Calculated properties

formula, symmetry, system, theory, remark, result, lab value
CaSc4Ni5 (1 1 0), "P4/mmm, No. 123", 6.7-Å-thick slab, HSE, -, work function Φ 3.3 eV, -
TlSe-type InGaTe2, I4/mcm, -, r²SCAN, -, calculated HOMO-LUMO energy gap ΔEHL 0.066 eV, -
La2Pd3AuAs4, "P-4m2, No. 115", "neutral As monovacancy (site 3 of 3), 30 atoms per supercell", GGA-PBEsol, -, average DOS within approximately ±0.4 eV of the Fermi level 0.414 states/eV per atom, -
In2GaAl3N6, "R3, No. 146", -, HSE, -, calculated maximum bandgap in the neighbourhood of the Fermi energy 2.778 eV; calculated HOMO-LUMO energy gap ΔEHL 2.778 eV, -
MgGa2SnN4, "Pm, No. 6", "neutral Mg-on-Sn antisite, 32 atoms per supercell", revTPSS, "doubtful: the moment doesn't fit the electron count, so bands are partly filled on this k-mesh", net magnetic moment of the simulation cell (spin only) 1.861 μB; maximum site-projected spin moment 0.509 μB, -
TiPdTe4, "P-3m1, No. 164", "neutral Te-on-Pd antisite, 24 atoms per supercell", TASK, -, average DOS within approximately ±0.4 eV of the Fermi level 0.486 states/eV per atom, -
La3Pt3InGaSn, "Pm, No. 6", -, BEEF-vdW, -, volume per atom 24 Å3/atom, -
MoSeTe, Imm2, "sheet, 1 layer", LDA, doubtful: it includes the strain energy of another functional's geometry, formation energy from the elements -0.4 eV atom⁻¹, -
TaNi6Cu5, "P2/m, No. 10", -, r²SCAN, -, unit cell dimension a 4.274 angstrom; length of lattice vector b 5.213 angstrom; lattice parameter c 6.157 angstrom, -
AgCu5, "Cmmm, No. 65", -, GGA-PBEsol, -, incompressibility 157 GPa, -
Mn2Ga5, P4/mbm, "(100) surface, 8.7 Å film", r²SCAN+rVV10, -, total magnetic moment per atom 0.9 μB per atom, -
Sc2GeTe, "R3m, No. 160", -, GGA-PBEsol, without LO-TO splitting, highest phonon wavenumber at q = 0 (without LO–TO splitting) 257 cm-1, -
Ir, R-3m, "(11-20) surface, 10.8 Å film", vdW-DF-C09, -, work function Φ 4.9 eV, "Ir (phase not stated): work function 5.4 eV (value at 0 K, vacuum thermionic emission)"
La3Pt2Ge4, C2/m, "(010) surface, 8.7 Å film", HSE, -, average DOS within approximately ±0.2 eV of the Fermi level 0.564 states/eV per atom, -
U2PdS4, "Fdd2, No. 43", "neutral S-on-Pd antisite, 28 atoms per supercell", GGA-PBEsol, -, mean outward displacement of first-shell atoms from the defect site 0.093 angstrom; largest host-atom relaxation distance 0.139 angstrom, -
orthorhombic InS, Pnnm, "Pt substituting for In, 1 in 16", vdW-DF3-opt2, doubtful: it includes the strain energy of another functional's geometry, substitution energy E_sub 1.4 eV, -